Calculated properties

When gaseous Ta(NEtMe)3 (name: tris(ethylmethylamido)tantalum) is calculated with ωB97X-D3(BJ), the Ta–N interatomic distance (central atom to ligand) is 1.968 Å, the minimum bond angle θ(N–Ta–N) is 117 degrees and the max. bond angle N-Ta-N is 123 degrees.

When the transition state of the gas-phase silylation Ta((CH3)3CN)(N(CH3)2)3 + Si2H6 → Ta((CH3)3CN)(N(CH3)2)2(SiH3) + SiH3N(CH3)2 (singlet path) is calculated with ωB97X-D3(BJ), the length of the Ta-N bond being cleaved is 2.26 Å, the Ta-N Mayer bond order (breaking bond) is 0.42, the breaking Si-Si bond distance is 2.54 Å, the Mayer bond order (MBO) of the Si–Si bond being broken is 0.66, the r(Ta–Si) for the bond being formed is 2.86 Å and the Mayer bond order of the forming Ta-Si bond is 0.41.

We ran ωB97X-D3(BJ) on gaseous Ta(NEt)H3⁻ (doublet, anion of: (ethylimido)trihydridotantalum) and found that its tantalum–nitrogen distance is 1.794 Å, its shortest Ta–H bond length (central atom to ligand) is 1.840 Å, its largest Ta–H separation between centre and ligand is 1.891 Å, its minimum bond angle θ(H–Ta–H) is 91 degrees, its max. bond angle H-Ta-H is 118 degrees and its H-Ta-N bond angle (min.) is 107 degrees.

We ran PBE0-D3(BJ) on gaseous Ta(NEt)Cl3 and found that its distance from the central Ta to the ligand N atom is 1.737 Å, its distance from the central Ta to the ligand Cl atom is 2.285 Å, its IAO net atomic charge on the central tantalum atom is 1.27 e and its Bader partial charge on the Ta centre is 2.46 e.

When gaseous Ta(NEt)Cl3⁻ (doublet, anion of: trichloro(ethylimido)tantalum) is calculated with ωB97X-D3(BJ), the tantalum–nitrogen distance is 1.774 Å, the shortest Ta–Cl bond length (central atom to ligand) is 2.372 Å, the largest Ta–Cl separation between centre and ligand is 2.412 Å, the minimum bond angle θ(Cl–Ta–Cl) is 89 degrees, the max. bond angle Cl-Ta-Cl is 116 degrees and the Cl-Ta-N bond angle (min.) is 110 degrees.